NaGeNbO5 (space group P21/c) was studied in r2SCAN, where its average atomic basin volume of sodium from Bader analysis equals 8.8 Å^3, its average atomic basin volume of germanium from Bader analysis equals 7.8 Å^3, its average atomic basin volume of niobium from Bader analysis equals 9.0 Å^3 and its average atomic basin volume of oxygen from Bader analysis equals 15.5 Å^3.
Within r2SCAN, NiPd2Cu (space group #123) is found to have an average atomic basin volume of nickel from Bader analysis of 10.7 Å^3, an average atomic basin volume of palladium from Bader analysis of 15.3 Å^3 and an average atomic basin volume of copper from Bader analysis of 11.1 Å^3.